First-principles data

When a T-phase (P42/nmc) ZrO2 (001) film with 6 layers of metal ions and vacuum on both sides (planes indexed using lattice constants 3.6, 3.6, 5.2 Å, after adsorption of 2 NH3 on each face of the 26 Å² cell) is calculated with r2SCAN+rVV10 (remark: not checked against measurements; it may have no barrier to the lower form; only metastable), the ΔE above the lowest-energy configuration found for the same film is 29 meV per cation.